r²SCAN+rVV10 run on bare W(110) surface, reaction C8H17S* → C8H16 + SH* at a full inhibitor layer of 1-octanethiol (bound by OctSH → C8H17S* + ½ H2; 6.1 per nm²), in-plane cell area 1.48 nm² (remark: the saddle may be that of another motion) finished: qB(reacting S, TS) from Bader charge analysis = -0.85 e, qB(reacting H, TS) from Bader charge analysis = 0.15 e
r²SCAN+rVV10 run on clean (100) surface of TiC, reaction [C4H9S]* + Ru(tmm)(CO)3 → [C4H9S]Ru(tmm)(CO)2* + CO (Ru(tmm)(CO)3 = tricarbonyl(trimethylenemethane)ruthenium) at a full inhibitor layer of butanethiol (bound by BuSH → C4H9S* + H*; 2.5 per nm²), less one molecule per cell,, in-plane cell area 1.21 nm² finished: qB(reacting S, TS) from Bader charge analysis = -0.15 e, qB(reacting Ru, TS) from Bader charge analysis = 0.84 e, qB(reacting C, TS) from Bader charge analysis = 0.37 e
r²SCAN+rVV10 run on Mo(110) surface covered by half a monolayer of oxygen on triply coordinated sites in a (2×1) pattern, reaction [C4H9S]* + Ru(tmm)(CO)3 → [C4H9S]Ru(tmm)(CO)2* + CO (Ru(tmm)(CO)3 = tricarbonyl(trimethylenemethane)ruthenium) at a full inhibitor layer of butanethiol (bound by BuSH → C4H9S* + ½ H2; 5.0 per nm²), less one molecule per cell,, in-plane cell area 1.82 nm² (remark: an unconfirmed saddle; the reference layer relaxed to a lower form) finished: qB(reacting S, TS) from Bader charge analysis = -0.43 e, qB(reacting Ru, TS) from Bader charge analysis = 0.85 e, qB(reacting C, TS) from Bader charge analysis = 1.15 e
r²SCAN+rVV10 run on a-HfO2 surface covered with fluorine at 6.7 atoms/nm², reaction [C4H9S]* + Ru(tmm)(CO)3 → [C4H9S]Ru(tmm)(CO)2* + CO (Ru(tmm)(CO)3 = tricarbonyl(trimethylenemethane)ruthenium) at a full inhibitor layer of butanethiol (bound by BuSH + F* → C4H9S* + HF; 4.2 per nm²), in-plane cell area 1.19 nm² (remark: an unconfirmed saddle; one patch of a glass that a learned potential made; the slab has a lower form) finished: qB(reacting S, TS) from Bader charge analysis = -0.57 e, qB(reacting Ru, TS) from Bader charge analysis = 0.84 e, qB(reacting C, TS) from Bader charge analysis = 1.15 e
r²SCAN+rVV10 run on bare cubic TaN(100), distorted, reaction BuSH → SBu* + H* (by S-H scission, on the surface's metal atoms; BuSH = butanethiol), 1.54 nm² cell (remark: a structure isn't fully relaxed; the ideal slab's distortion is peculiar to this cell) finished: qB(reacting S, TS) from Bader charge analysis = -0.28 e, qB(reacting H, TS) from Bader charge analysis = -0.10 e
r²SCAN+rVV10 run on disordered RuO2 layer on Ru(0001), with 3.8 OH per nm² (a model of ruthenium's native oxide), reaction C4H9S* + H2O → BuSH + OH* at a full inhibitor layer of butanethiol (bound by BuSH + OH* → C4H9S* + H2O; 3.8 per nm²), in-plane cell area 1.57 nm² (remark: a structure isn't fully relaxed; one patch of a glass that a learned potential made) finished: qB(reacting S, TS) from Bader charge analysis = -0.16 e, qB(reacting O, TS) from Bader charge analysis = -1.09 e, qB(reacting H, TS) from Bader charge analysis = 0.27 e
r²SCAN+rVV10 run on bare Ru(0001) surface, reaction [C2H5S]* + Ru(tmm)(CO)3 → [C2H5S]Ru(tmm)(CO)2* + CO (Ru(tmm)(CO)3 = tricarbonyl(trimethylenemethane)ruthenium) at a full inhibitor layer of diethyl sulfide (bound by Et2S → C2H5S* + C2H5*; 2.5 per nm²), in-plane cell area 1.57 nm² (remark: an unconfirmed saddle) finished: qB(reacting S, TS) from Bader charge analysis = -0.32 e, qB(reacting Ru, TS) from Bader charge analysis = 0.84 e, qB(reacting C, TS) from Bader charge analysis = 0.61 e